Calculated properties

crystal  space group  system  method  remark  result
amorphous oxide with a metal composition of In:Ga:Zn = 3:2:1  -  Ga atom (with a share of the trapped electrons; neighbours O at 1.83, 1.88 and 1.95 Å; nearest metal In at 2.63 Å; 2.48 Å from the defect) at an O vacancy (charge 0; the missing O was bonded to 1 In, 1 Ga and 1 Zn; nearest metals Zn at 2.1 Å, In at 2.3 Å, Ga at 2.5 Å, Ga at 2.6 Å and Zn at 3.2 Å)  DFT-r2SCAN  such values missed their lab check; a learned potential made the glass; the sign means little, as η is near 1  quadrupole coupling C_Q of ⁷¹Ga 13.9 MHz; field-gradient asymmetry η 0.84
rock-salt lead(II) selenide  Fm3̄m, no. 225  point defect Ga_Pb  DFT-HSE06  this method missed its lab check  highest stable charge 1 e; lowest stable charge -1 e
dissociation of CoH(PF₃)₄* into Co(PF₃)₄* and H* on the Si-terminated CoSi₂(111) surface precovered with 16.1 Si atoms/nm²  -  surface cell area 1.49 nm²  harmonic transition-state theory on r²SCAN+rVV10//rev-vdW-DF2  the same calculation in rev-vdW-DF2 missed its lab check on clean surfaces' barriers; no saddle, and the path may rise further; may be too fast, as any rise to the separated fragments isn't counted  log10 of the forward rate constant in s⁻¹ (200 °C) 10.8; log10 of the forward rate constant in s⁻¹ (300 °C) 11.2; log10 of the forward rate constant in s⁻¹ (400 °C) 11.5; log10 of the reaction probability per collision from the gas (300 °C) -1.8
hydrogenated amorphous silicon carbide (SiC:H) with 42% H (modelled as Si40C44H60)  -  reaction Si-C + CH3OH → Si-OCH3 + H-C of one molecule with one Si-C bond, at one 1.88 Å bond picked as typical, with the attacked Si bonded to 3 C and 1 Si, and the leaving C to 2 H and 2 Si at angles of 101°, 113° and 116° to the bond  PBE0-D3(BJ) on r²SCAN+rVV10 geometries  the same calculation in r2SCAN+rVV10 missed its lab check on reaction energies; the glass is a bond-switching model  reaction energy (from the free gas and the empty glass, negative if favourable) 0.36 eV
gas-phase addition MoO2Cl2 + SiH3N(CH3)2 → MoO(N(CH3)2)(SiH3O)Cl2  -  -  CCSD(T)//ωB97X-D3(BJ)  not checked against measurements; its basis overbinds saddles with such heavy atoms, so the barrier is probably too low  activation enthalpy at 298 K (from separated reactants, singlet path) 10.6 kJ/mol
CH₃CH₂OH* dissociation to CH₃CHOH* + H* on PF₃/Mo(110) with 3.6 PF₃ species/nm²  -  surface cell area 1.12 nm²  r²SCAN+rVV10//rev-vdW-DF2  not checked against measurements  reaction energy (each species adsorbed separately) -0.61 eV
substrate-free Hf₀.₅Zr₀.₅O₂ film with a thickness of 12 cation layers, cut parallel to the (011) plane of the polar Pca21 crystal  -  clean slab, c as the polar axis, Hf layers alternating with Zr layers  r²SCAN+rVV10  not checked against measurements; it may have no barrier to the lower form; only metastable  mean bond length of O bound to 2 cations (at the polarization's negative face) 2.00 Å; mean Bader charge of O bound to 2 cations (at the polarization's negative face) -1.25 e; mean bond length of O bound to 3 cations (at the polarization's negative face) 2.12 Å; mean Bader charge of O bound to 3 cations (at the polarization's negative face) -1.31 e
clean (001) surface of monoclinic ZrO₂  -  ordered monolayer of the carboxylic acid C9H18O2 (R-COOH → RCOO* + H*, R = octyl, H* on a surface anion)  optB88-vdW on rev-vdW-DF2 geometries  not checked against measurements; the surface may rebuild to a lower form; a small difference, which magnifies errors; at one density or more, includes a rearrangement of the surface  reaction energy per added molecule (on going from 2.48 to 3.73 per nm², negative if favourable) -3.1 eV
tetragonal germanium oxide  -  point defect Rh_Ge, charge +1, spin 1, about D2h symmetry, nucleus: Ge with 6 O at 1.85 to 1.91 Å, 2.93 Å from the atom with the most spin, mean of 2 alike  DFT-HSE06  the isotropic part lacks core polarization  principal ⁷³Ge hyperfine value (smallest in size) 3.14 MHz; principal ⁷³Ge hyperfine value (middle in size) 3.26 MHz; principal ⁷³Ge hyperfine value (largest in size) 3.34 MHz
amorphous oxide with a metal composition of In:Ga:Zn = 3:1:2  -  O atom (bonded to 3 In and 1 Zn; 2.97 Å from the defect) at an O vacancy (charge 0; the missing O was bonded to 3 In; nearest metals In at 1.9 Å, In at 1.9 Å, In at 2.3 Å, Zn at 3.5 Å and Zn at 3.5 Å)  HSE06 on r²SCAN geometries  such values missed their lab check; a learned potential made the glass  quadrupole coupling C_Q of ¹⁷O -2.87 MHz
dissociation of adsorbed SiF₂CH₃ into adsorbed SiFCH₃ and adsorbed F on the Si-terminated (021) surface of ZrSi₂ (c < a < b setting)  -  -  r²SCAN+rVV10//rev-vdW-DF2  not checked against measurements  reaction energy (each species adsorbed separately) 0.07 eV
Ti₂N (dititanium nitride)  P4₂/mnm, no. 136  migration of the Ga interstitial  DFT-r2SCAN  -  magnetic moment of Ga (at the transition state) 0 μB; relaxation volume (at the transition state) 13.5 Å³; shortest Ga-Ti distance (at the transition state) 2.24 Å; shortest Ga-N distance (at the transition state) 2.54 Å
adsorbed Pb monomer on ML 1T-SnS₂  -  -  r²SCAN+rVV10  this method missed its lab check on barriers; may depend on the cell and k-mesh  hopping diffusion barrier in the easiest direction 0.273 eV
gaseous Si(SiH3)F  -  name: fluoro(silyl)silicon  G0W0@ωB97X-D3(BJ)//ωB97X-D3(BJ)  -  binding energy of occupied level 1 (counted from the highest, with levels of like energy grouped) 8.7 eV; binding energy of occupied level 2 (counted from the highest, with levels of like energy grouped) 12.6 eV; binding energy of occupied level 3 (counted from the highest, with levels of like energy grouped) 13.3 eV; binding energy of occupied level 4 (counted from the highest, with levels of like energy grouped) 15.9 eV; binding energy of occupied level 5 (counted from the highest, with levels of like energy grouped) 17.8 eV; binding energy of occupied level 6 (counted from the highest, with levels of like energy grouped) 18.7 eV
amorphous oxide with a metal composition of In:Ga:Zn = 1:3:6  -  O vacancy (charge +1; the missing O was bonded to 1 Ga and 3 Zn; nearest metals Ga at 1.8 Å, Zn at 1.9 Å, Zn at 2.1 Å, Zn at 2.6 Å and Ga at 3.1 Å)  DFT-HSE06  not checked against measurements; a learned potential made the glass  energy relative to the mean of the two neighbouring charge states (positive if this form is never stable) 1.19 eV
GaN  P63mc  interstitial O at the threading edge (a-type) dislocation, Burgers vector 1/3⟨11-20⟩, line along [0001], glide plane (1-100), core structure: 8 ring, one defect per 10.4 Å of line  DFT-r2SCAN  this method missed its lab check in Si; the clean core has a lower form, which was corrected for; the core shifts or is rebuilt, so it depends on the defects' spacing  binding energy to the dislocation (positive if they attract, Fermi level 0.5 eV above the valence band) 4.14 eV; binding energy to the dislocation (positive if they attract, Fermi level 2.03 eV above the valence band) 5.13 eV
amorphous In-Ga-O with In:Ga = 3:1  -  In atom (bonded to 5 O; to 6 O without the defect; 3.87 Å from the defect) at interstitial H (charge -1; as H on metal; nearest metals In at 1.8 Å, In at 2.0 Å, Ga at 2.9 Å, In at 3.1 Å and In at 3.3 Å)  LAK on r²SCAN geometries  such values missed their lab check, which had only other elements; a learned potential made the glass; usually not the lowest form at this charge  quadrupole coupling C_Q of ¹¹⁵In -239 MHz
interstitial Mn solute atom in hydrogenated amorphous silicon carbonitride SiCN:H (39% H)  -  most stable site in each amorphous cell, cell-averaged  HSE06 on r²SCAN geometries  not checked against measurements; the glass is a bond-switching model; charge or spin leaves the guest in some cells; an electronic state is unsure; inside a band  transition level above valence band (+3/+2) -0.83 eV
one Si atom on a suspended h-BN monolayer with a B-centred tetravacancy (the B and its three nearest neighbours removed)  -  -  transition-state theory on rev-vdW-DF2 on r²SCAN+rVV10 geometries  not checked against measurements; bonds of the sheet break open; only between two bound sites, not for getting free; leaving the opening costs more; rough, by a factor of ten or more; no tunnelling  log10 of the rate of crossing the barrier through the sheet in s⁻¹ (from where it lands, 25 °C) -13.4; log10 of the rate of crossing the barrier through the sheet in s⁻¹ (from where it lands, 400 °C) 1.1
perovskite CaTiO₃:Na,F (1 Na_Ca + 1 F_O per 8 f.u.)  -  lowest in energy of the configurations tested, no applied stress, space group Pm, referred to pseudocubic axes a ≤ b ≤ c  PBEsol on r²SCAN+rVV10 geometries  not checked against measurements  mean Born effective charge of F along a -1.13 e; mean Born effective charge of F along b -2.67 e; mean Born effective charge of F along c -1.10 e
SiHCl3 adsorbed on Si(111), with one Cl on each top Si atom  -  coverage 0.87 per nm², intact  ωB97M-V//r²SCAN+rVV10  not checked against measurements  adsorption energy (negative if bound) -0.33 eV
InMe3 adsorbed on bare Cu(110)  -  coverage 0.93 per nm², reacted: split into InCH3 (on Cu) and 2 × CH3 (on Cu), 2 In-C bonds opened  rev-vdW-DF2  -  shortest bond from adsorbate In to surface Cu 2.69 Å
O vacancy with added NH near the interface of amorphous Al₂O₃ on amorphous InGaZnO₄  -  d_int = 6.4 Å (in a-InGaZnO₄, from interface #1)  DFT-HSE06  one site in one model; the passivant doesn't stay bonded at the defect; the defect moves or rebonds away from this site; its depth differs with its charge  net spin moment (charge state +6) 0.00 μB
MgF₂(110) surface  -  ligand transfer F* + GeCl4 → Cl* + GeFCl3, which hands Cl to a top Mg atom (originally bonded to 5 F), 1.58 nm² surface cell  r²SCAN+rVV10  this method missed its lab check on barriers; the ligand ends on another atom; the products lie above the transition state; the saddle covers only part of the step  overall barrier (largest rise from any state to a later one, desorption included) 1.19 eV
AlN(101̄0) passivated with one NH₂ group on every outermost Al and one H atom on every outermost N  -  band of the symmetric N-H stretch of hydrogen-bonded NH2 bonded to Al and Hf (one mode per cell) at the reacting site after the step N-H* + N-Hf(NH2)3* → (N)2Hf(NH2)2* + NH3 (earlier: HfCl4 binds at N-H and loses Cl as HCl, then NH3 replaces the grafted group's Cl with NH2, releasing HCl (three times)), cell area 0.9 nm²  r²SCAN+rVV10  the product may have lower forms; rough for a hydrogen-bonded group  anharmonic wavenumber (Morse estimate) 3115 cm-1
Ta₃N₅ (tantalum(V) nitride)  Cmcm, no. 63  point defect Fᵢ  DD-RSH-CAM  a lower state may be missing; the guest may have taken a host atom's site; an unsure finite-size correction; this method missed its lab check  transition level above valence band (+5/+3) 0.83 eV; transition level below conduction band (+5/+3) 1.48 eV
amorphous oxide with a metal composition of In:Ga:Zn = 2:1:3  -  O atom (bonded to 1 Ga and 2 Zn at 1.79 to 1.94 Å), pristine structure from quench run 4  HSE06 on r²SCAN geometries  such values missed their lab check; a learned potential made the glass  quadrupole coupling C_Q of ¹⁷O 4.79 MHz
TaP (tantalum phosphide)  I4₁md, no. 109  substrate-free layer, 0.57 nm thick, parallel to the (001) plane, asymmetric slab of 4 atomic layers, ordered Cl adlayer (9 atoms/nm²) on the Ta-terminated top surface, 300 K, transport along the lower-conductivity in-plane <100> direction  DFT-r2SCAN  not checked against measurements  ballistic conductance per width 2.75 G₀/nm; ballistic conductance per cross-sectional area 0.373 ×10¹⁵ S/m²; ratio to the bulk's ballistic conductance per area 7.31; ratio to the bulk's conductivity (at the same constant relaxation time) 3.88
hydroxylated (101) face of α-cristobalite SiO₂ with 4.9 OH nm⁻² present as single silanols  -  band of the bend of OH bonded to Si (mixed with the Si-O stretch of OH bonded to Si; motion of the slab's own bonds; 4 modes per cell) at the reacting site before the step La-O-H* + HfCl4 → La-O-HfCl3* + HCl (earlier: LaCp3 binds at O-H and loses Cp as CpH, then H2O replaces the grafted group's Cp with OH, releasing CpH (twice)), cell area 1.6 nm²  DFT-PBEsol  not checked against measurements; other bonds also changed, which the equation doesn't show  infrared intensity (per cell, field normal to the surface) 58 km/mol
rhombohedral InGaZnO₄ (R3m) with B substituting for 11.1% of the Ga (1.4×10²¹ dopants per cm³)  -  Ga/Zn layer-ordered crystal, periodic neutral dopants on Cs sites, pristine r2SCAN cell, no SOC  LAK on r²SCAN geometries  not checked against measurements; another form is close in energy, and other methods may prefer it  number of free carriers per dopant in the host's bands 0.00
monoclinic hafnium dioxide  -  Zr_Hf–F_O pair, charge 0, spin 1/2, on the O site with 3 Hf at a mean 2.08 Å, about C1 symmetry, nucleus: F with 2 Hf at 2.10 to 2.25 Å and 1 Zr at 2.22 Å, part of the defect, 2.22 Å from the atom with the most spin  DD-PBE0 on HSE06 geometries  -  isotropic ¹⁹F hyperfine coupling a 14.4 MHz; axial ¹⁹F hyperfine coupling b (A∥ = a + 2b) 26.2 MHz; net spin on the atom (in its Voronoi cell) 0.052 electrons
adsorbed Al(Me-amd)Cl₂ on the aluminum-terminated (101̄1) face of Ni₂Al₃  -  Me-amd: N,N'-dimethylacetamidinate  optB88-vdW//rev-vdW-DF2  the same calculation in rev-vdW-DF2 missed its lab check on binding energies  harmonic free energy of adsorption at 10 Pa (200 °C) -1.13 eV; harmonic free energy of adsorption at 10 Pa (300 °C) -0.77 eV; harmonic free energy of adsorption at 10 Pa (400 °C) -0.42 eV